Simulation summary

At the r2SCAN meta-GGA level, Cu substituting for Pt (site 1 of 4) in RuRh4Pt7 (space group P-3m1) (14.3% Cu) shows a length of lattice vector a of 2.733 angstrom, a unit-cell edge length c of 26.65 angstrom, an average bond length at the dopant site (12 nearest neighbors) of 2.662 angstrom and a relative change in volume per atom of -1.782 %.